First-principles data

Compound	Space group	Method	Remark	ΔH$_{f}$ [eV/atom]
HgPbI$_{4}$	No. 156	PET-OMat-S+D3(BJ) (machine-learned potential)	-	-0.73
Bi$_{2}$MnCuPr	No. 129	GGA-PBE	-	-0.11
ZnCoBa$_{2}$S$_{4}$	No. 123	PET-OMat-S (machine-learned potential)	-	-1.13
Pd$_{2}$NaO$_{3}$	No. 166	RPBE	doubtful: it includes the strain energy of another functional's geometry	-0.75
ZrRbCsCl$_{6}$	No. 216	r²SCAN	doubtful: it includes the strain energy of another functional's geometry	-2.29
Li$_{4}$SiCS$_{6}$	No. 5	PET-OMat-S+D3(BJ) (machine-learned potential)	-	-0.82
Ta$_{3}$Si$_{4}$C$_{5}$Ge$_{2}$	No. 8	rev-vdW-DF2	doubtful: it includes the strain energy of another functional's geometry	0.17
NiCoFe$_{2}$	No. 160	PET-OMat-S (machine-learned potential)	-	0.05
In$_{3}$P$_{2}$Sb	No. 119	GGA-PBEsol	-	-0.11
As$_{2}$SeTe$_{2}$	No. 160	DFT-LDA	doubtful: it includes the strain energy of another functional's geometry	-0.05
ordered Mg$_{0.25}$Cd$_{0.25}$Zn$_{0.5}$O	No. 6	GGA-PBEsol	-	-1.66
W$_{3}$S$_{8}$	No. 65	GGA-PBE	-	-0.14
NbVO$_{5}$	No. 6	GGA-PBEsol	-	-2.46
ordered AlSeCl$_{0.5}$Br$_{0.5}$	No. 25	PBEsol+D3(BJ)	-	-1.11
ordered SrHf$_{0.5}$Ti$_{0.5}$O$_{3}$	No. 124	GGA-PBEsol	doubtful: it includes the strain energy of another functional's geometry	-3.39
ordered Cd$_{0.25}$Zn$_{0.75}$O	No. 6	GGA-PBE	-	-1.29